DFT results

a free-standing (001) film of 6 cation layers cut from polar orthorhombic (Pca21) Hf0.5Zr0.5O2 (polar axis c, Hf and Zr in alternate planes, 1×2 cell, with 3 × (F⁻ added on the positive face and O replaced by F on the negative face) per 53 Å² cell) was studied in r²SCAN+rVV10 (remark: not checked against measurements; it may have no barrier to the lower form; only metastable), where its mean d(M–F_2c) at the P⁺ surface equals 2.17 Å, its average Bader charge of 2-fold coordinated F on the positive polar surface equals -0.77 e, its mean d(M–O_2c) at the P⁺ surface equals 1.97 Å, its average Bader charge of 2-fold coordinated O on the positive polar surface equals -1.25 e, its mean d(M–O_3c) at the P⁺ surface equals 2.07 Å and its average Bader charge of 3-fold coordinated O on the positive polar surface equals -1.29 e.
Within r²SCAN+rVV10, an unsupported 6-cation-layer (010) slab cleaved from ferroelectric o-ZrO₂ (Pca21) (polar axis [001], F-substituted surfaces, 2 O per 27 Å² on each face exchanged for 2 F apiece) (remark: not checked against measurements; it may have no barrier to the lower form; only metastable) is found to have a ⟨M–F⟩ bond length of 2-coordinated F at the lower-vacuum-level termination of 2.14 Å and a mean Bader partial charge of F with cation coordination number 2 at the lower-vacuum-level termination of -0.75 e.
an unsupported 12-cation-layer (101) slab cleaved from ferroelectric o-HfO₂ (Pca21) (polarized along c, with F⁻ adsorbates on the positive surface and fluorine substituted for oxygen on the negative, each at a coverage of 1 per 36 Å²) was studied in r²SCAN+rVV10 (remark: not checked against measurements), where its mean d(M–F_2c) at the P⁺ surface equals 2.22 Å, its average Bader charge of 2-fold coordinated F on the positive polar surface equals -0.77 e, its mean d(M–O_2c) at the P⁺ surface equals 2.02 Å, its average Bader charge of 2-fold coordinated O on the positive polar surface equals -1.27 e, its mean d(M–O_3c) at the P⁺ surface equals 2.15 Å and its average Bader charge of 3-fold coordinated O on the positive polar surface equals -1.31 e.